r2SCAN run on a-InGaZnO₄ cooled at a rate of 270 × 10¹² K/s, O atom (bonded to 1 In and 2 Ga; 2.72 Å from the defect) at interstitial H (charge -1; as H on metal; nearest metals Ga at 1.6 Å, Zn at 3.0 Å, In at 3.0 Å, Zn at 3.1 Å and Ga at 3.2 Å) (remark: such values missed their lab check; a learned potential made the glass; usually not the lowest form at this charge; includes a lasting rearrangement of the glass) finished: electric quadrupole coupling constant C_Q of the O-17 nucleus = 5.00 MHz, EFG asymmetry parameter η = 0.29